According to rev-vdW-DF2, CCC on Al-terminated θ-CuAl₂(001) (remark: the surface itself rearranges) has a minimum bond length from adsorbed-species carbon to surface aluminum of 1.99 Å and a C–C bond length in the adsorbate of 1.32 Å. According to rev-vdW-DF2, CH adsorbed on Al/Sc-terminated Al3Sc(111) precovered with 13.8 Al per nm² (1.16 nm² cell) has a minimum bond length from adsorbed-species carbon to surface aluminum of 2.00 Å, a minimum bond length from adsorbed-species carbon to surface scandium of 2.73 Å and an internal C-H bond length of the adsorbate of 1.11 Å. According to rev-vdW-DF2, adsorbed C₂H₄ on Al-terminated RuAl(100) has a minimum bond length from adsorbed-species carbon to surface aluminum of 2.03 Å, a longest C-H bond length in the adsorbate of 1.11 Å and a C–C bond length in the adsorbate of 1.56 Å. At the r2SCAN+rVV10 level, CO/α-Al₂O₃(0001) (clean surface) (associative (non-dissociative) adsorption at 0.73 nm⁻²) shows a min. d(C–Al), adsorbate C to surface Al of 2.15 Å and a largest-magnitude change in C-O bond length on adsorption (signed) of -0.007 Å. According to rev-vdW-DF2, adsorbed CHNH₂ on Al-terminated Al₃Ti(110) has a minimum bond length from adsorbed-species carbon to surface aluminum of 1.98 Å, a minimum bond length from adsorbed-species carbon to surface titanium of 2.31 Å, a minimum bond length from adsorbed-species nitrogen to surface aluminum of 1.95 Å, an internal C-H bond length of the adsorbate of 1.10 Å, an internal C-N bond length of the adsorbate of 1.51 Å and an internal N-H bond length of the adsorbate of 1.03 Å. At the rev-vdW-DF2 level, adsorbed CHCC on Al-terminated Al₃Ta(110) shows a minimum bond length from adsorbed-species carbon to surface aluminum of 1.98 Å, a minimum bond length from adsorbed-species carbon to surface tantalum of 2.30 Å, a maximum C-C bond length within the adsorbate of 1.40 Å and an internal C-H bond length of the adsorbate of 1.10 Å. At the rev-vdW-DF2 level, CH3 adsorbed on Al/Ni-terminated NiAl(110) precovered with 5.3 CH3 per nm² (0.94 nm² cell) shows a minimum bond length from adsorbed-species carbon to surface aluminum of 2.18 Å, a minimum bond length from adsorbed-species carbon to surface nickel of 2.21 Å and an internal C-H bond length of the adsorbate of 1.11 Å. According to rev-vdW-DF2, adsorbed cyclic C(CHCH₃)CHCHCHCH on the IrAl(110) surface exposing both Al and Ir has a minimum bond length from adsorbed-species carbon to surface aluminum of 2.52 Å, a minimum bond length from adsorbed-species carbon to surface iridium of 2.21 Å and a maximum C-C bond length within the adsorbate of 1.51 Å. At the rev-vdW-DF2 level, CH₃C(C)CH₂ on Al-terminated gamma-TiAl(110) shows a minimum bond length from adsorbed-species carbon to surface aluminum of 2.06 Å, a minimum bond length from adsorbed-species carbon to surface titanium of 2.15 Å, a maximum C-C bond length within the adsorbate of 1.50 Å and an internal C-H bond length of the adsorbate of 1.10 Å.